r²SCAN predicts that MnAg11O2 (space group P-3m1) has a magnetic moment per atom of 0.00 Bohr magnetons per atom.
HSEsol predicts that Tl2BaCu2Se5 (space group P2221) has a magnetic moment per atom of 0.00 Bohr magnetons per atom.
r²SCAN+D4 predicts that SiBrCl2 (space group C2/m) has a magnetic moment per atom of 0.00 Bohr magnetons per atom.
r²SCAN+rVV10 predicts that RbTlAg2I6 (space group P1) has a magnetic moment per atom of 0.00 Bohr magnetons per atom.
r²SCAN+U predicts that MoSi2O5(AsO4) (space group Ccce) has a magnetic moment per atom of 0.00 Bohr magnetons per atom.
r²SCAN+rVV10 predicts that TlMgAlBr7 (space group P-3) has a magnetic moment per atom of 0.00 Bohr magnetons per atom.
r²SCAN+U+rVV10 predicts that W2HBr5 (space group Amm2) has a magnetic moment per atom of 0.00 Bohr magnetons per atom.
PBE predicts that YCo2B6 (space group Cmmm) has a magnetic moment per atom of 0.00 Bohr magnetons per atom.
r²SCAN+rVV10 gives Cs3Bi (space group Fm-3m) a magnetic moment per atom of 0.00 Bohr magnetons per atom.
r²SCAN gives Na2CoFe2O5 (space group Pc) a magnetic moment per atom of 0.00 Bohr magnetons per atom.
r²SCAN predicts that TiVNi4Be2 (space group P4/mmm) has a magnetic moment per atom of 0.00 Bohr magnetons per atom.
r²SCAN gives SrCoTeO6 (space group P312) (remark: the magnetic order is undecided) a magnetic moment per atom of 0.11 Bohr magnetons per atom.